DFT results

## an O vacancy with added 2 H near the interface of amorphous Al2O3 on amorphous InGa3Zn2O8, 0.4 Å into the amorphous Al2O3 from interface 2
HSE06 hybrid DFT results
remark: one site in one model; includes a wider rearrangement of the stack; a lower structure may be missing; the passivant doesn't stay bonded at the defect; an unsure charge correction; not checked against measurements
binding energy relative to 2 separated H interstitials 4.1 Å deep in amorphous Al$_2$O$_3$ (positive for binding), with the Fermi level at the a-InGa$_3$Zn$_2$O$_8$ VBM: -0.06 eV
E$_b$ (positive = bound) vs. 2 isolated interstitial H atoms 4.1 Å into a-Al$_2$O$_3$, E$_F$ at midgap of a-InGa$_3$Zn$_2$O$_8$: -0.06 eV